Simulation summary

r2SCAN+rVV10 run on perovskite SrTiO₃:Ga,Ta (1 Ga_Ti + 1 Ta_Ti per 4 f.u.), space group P4, fully optimized lattice, most stable atomic arrangement found (remark: not checked against measurements) finished: ECN of Ta = 6, maximum atomic displacement of Ta relative to its ideal position = 0.01 Å, average distance from Ga to its bonded neighbors = 1.974 Å, smallest nearest-neighbor distance around Ga = 1.965 Å, ECN of Ga = 6, maximum atomic displacement of Ga relative to its ideal position = 0.01 Å
r2SCAN+rVV10 run on tetragonal (P42/nmc) ZrO2 with Ta on 12.5% of the cation sites and N on 6.25% of the anion sites, stress-free, one quasi-random Zr28Ta4O60N4 cell finished: effective coordination number (ECN) of Ta = 4.9, mean bond length at Ta sites = 1.970 Å, effective coordination number (ECN) of Zr = 6.5, mean bond length at Zr sites = 2.147 Å, effective coordination number (ECN) of O = 3.1, mean bond length at O sites = 2.126 Å
r2SCAN+rVV10 run on In,Ta:Hf₀.₅Zr₀.₅O₂, orthorhombic Pbcn, 6.25% In + 6.25% Ta on cation sites, cell and ions relaxed to zero stress, single Hf₁₄Zr₁₄In₂Ta₂O₆₄ SQS cell finished: effective coordination number (ECN) of Ta = 5.7, mean bond length at Ta sites = 1.986 Å, effective coordination number (ECN) of O = 2.9, mean bond length at O sites = 2.082 Å
r2SCAN+rVV10 run on polar Pca2₁ Hf₀.₅Zr₀.₅O₂ with cation-site fractions of 6.25% Y and 6.25% Ta, cell and ions relaxed to zero stress, single Hf₁₄Zr₁₄Y₂Ta₂O₆₄ SQS cell finished: effective coordination number (ECN) of Ta = 6.6, mean bond length at Ta sites = 2.045 Å, effective coordination number (ECN) of O = 3.4, mean bond length at O sites = 2.135 Å
r2SCAN+rVV10 run on monoclinic HfO₂, space group P21/c, with Mg on 6.25% and Ta on 12.5% of cation sites, cell and ions relaxed to zero stress, single Hf₂₆Ta₄Mg₂O₆₄ SQS cell finished: effective coordination number (ECN) of Ta = 6.3, mean bond length at Ta sites = 2.031 Å, effective coordination number (ECN) of Hf = 6.7, mean bond length at Hf sites = 2.121 Å, effective coordination number (ECN) of Mg = 6.4, mean bond length at Mg sites = 2.149 Å
r2SCAN+rVV10 run on Hf₀.₅Zr₀.₅O₂ in the tetragonal P42/nmc phase with 12.5% lanthanum and 12.5% tantalum substitution on the cation sublattice, cell and ions relaxed to zero stress, single Hf₁₂Zr₁₂La₄Ta₄O₆₄ SQS cell (remark: the tetragonal cell is distorted, and is tetragonal only on average; the atoms moved further after the cell was relaxed, which leaves some stress) finished: effective coordination number (ECN) of Ta = 5.3, mean bond length at Ta sites = 1.968 Å, effective coordination number (ECN) of O = 3.1, mean bond length at O sites = 2.133 Å
r2SCAN+rVV10 run on monoclinic (P21/c) ZrO2 with Ta on 3.12% of the cation sites and N on 1.56% of the anion sites, stress-free, one quasi-random Zr31TaO63N cell finished: effective coordination number (ECN) of Ta = 6.5, mean bond length at Ta sites = 2.061 Å, effective coordination number (ECN) of Zr = 6.7, mean bond length at Zr sites = 2.143 Å, effective coordination number (ECN) of O = 3.4, mean bond length at O sites = 2.140 Å
r2SCAN+rVV10 run on lutetium and tantalum co-doped Hf₀.₅Zr₀.₅O₂, antipolar orthorhombic phase (Pbca), at 3.12% and 3.12% of cation sites, respectively, cell and ions relaxed to zero stress, single Hf₁₅Zr₁₅LuTaO₆₄ SQS cell finished: effective coordination number (ECN) of Ta = 6.7, mean bond length at Ta sites = 2.051 Å, effective coordination number (ECN) of O = 3.4, mean bond length at O sites = 2.137 Å